Calculated properties

triclinic Na2Ba2UO2S4 (P-1), uniaxial strain ∥ [001]: +2.4% by HSE -> computed minimum direct energy gap 2.753 eV, hole eff. mass (directional harmonic avg.) 1.635 m_e
hexagonal TaNiGe (P-62m) by r²SCAN -> mean atomic volume 14.1 Å³ per atom
cubic HfPd7 (Fm-3m), under an applied pressure of 3 GPa by GFN1-xTB (tight binding) -> mean atomic volume 16.4 Å³ per atom
tetragonal Ti8PdAuZn2 (I4/mmm) by TM -> density of states N(E) averaged over approximately E_F ± 0.4 eV 0.711 states/eV per atom